Computed values

formula	system	theory	remark	result
amorphous-phase Si2N2O	reaction Si-O + HF → Si-F + H-O of one molecule with one Si-O bond, lowest value found among bonds of this type	r2SCAN on r2SCAN+rVV10 geometries	barely checked against measurements; a learned potential made the glass; probably about 0.2 eV too low, to judge by coupled cluster on molecules; the molecule may have easier ways to react; the attacked bond doesn't fully break	transition-state energy relative to the gas-phase molecule and pristine glass 0.21 eV
MgCp2 adsorbed on bare monoclinic ZrO2(-111)	molecular adsorption, coverage 0.75 nm⁻²	r2SCAN+rVV10	not checked against measurements; partly dissociated, with a bond stretched by over 18%	Ead (negative values indicate attraction to the surface) -2.06 eV